DFT results

Within hybrid DFT (HSE06), Ba3SrZr2S4Te4 (Amm2) is found to have an E_mix (ref. Ba2ZrS2Te2 and Sr2ZrS2Te2, both I4/mmm) of 2.574 meV atom⁻¹.